DFT results

At the DFT-LDA level, Y2MgGeS6 in P-6m2, #187 (external pressure of 2 GPa) shows a volume of 21.8 Å³ per atom.